First-principles data

Calculations on the complex formed by the carbon self-interstitial and titanium replacing silicon in 4H-carborundum (4H polytype, charge -1, spin 1/2, on the quasi-cubic site of Si, about Cs symmetry, nucleus: Si with 4 C at 1.71 to 1.87 Å, 1.71 Å from the atom with the most spin) with DD-PBE0 on HSE06 geometries yield a net spin on the atom (in its Voronoi cell) of 0.009 electrons.